| Compound | Space group | Theory | Remark | Result |
|---|---|---|---|---|
| BiSbSeTe2 | Cm | rVV10 | - | incompressibility 35 GPa |
| MgCu2SiSSe3 | Cm | DFT-PBEsol | doubtful | ε_∞ (isotropic average) 8.124; static refractive index n(0) averaged over directions 2.850 |